Calculated properties

| Crystal | Space group | System | Theory | Remark | Result |
|---|---|---|---|---|---|
| α-cristobalite SiO2(101) with 4.9 NH2 per nm² | - | etch step (*O)Si(OH)3 + H2O(g) → *OH + Si(OH)4(g) (H2O breaking the last Si-O back bond; once the site has reacted with 2 H2O), lateral cell size: 1.63 nm² | r2SCAN+rVV10 | this method missed its lab check on barriers; a lower path may exist; the surface is metastable, as it has a lower form | activation energy Ea with respect to the adsorbed reactant state 1.75 eV; energy of the transition state with respect to the infinitely separated reactants 1.00 eV; transition-state energy relative to the adsorbed products 1.69 eV |
| gaseous AlMe(nBu) | - | name: butyl(methyl)aluminium | G0W0@ωB97X-D3(BJ)//ωB97X-D3(BJ) | not checked against measurements | binding energy of occupied level 13 counted down from the HOMO, degenerate levels counted once 18.9 eV; binding energy of occupied level 14 counted down from the HOMO, degenerate levels counted once 20.9 eV; binding energy of occupied level 15 counted down from the HOMO, degenerate levels counted once 21.7 eV; binding energy of occupied level 16 counted down from the HOMO, degenerate levels counted once 23.1 eV; binding energy of occupied level 17 counted down from the HOMO, degenerate levels counted once 25.3 eV |
| CH3CH2I* → C2H5* + I* on Mo(110) precovered with 10.7 CO/nm² | - | periodic surface cell of 1.12 square nanometres | RPBE//rev-vdW-DF2 | not checked against measurements | reaction energy with each species adsorbed separately 0.39 eV |
| alpha-Al2O3 | R-3c | Y on Al's site next to Zr on Al's site, charge -1, spin 1, about C1 symmetry, nucleus: Zr with 6 O at 2.09 to 2.22 Å, part of the defect and with the most spin | DD-PBE0 on HSE06 geometries | - | Voronoi spin population of the atom 1.113 electrons |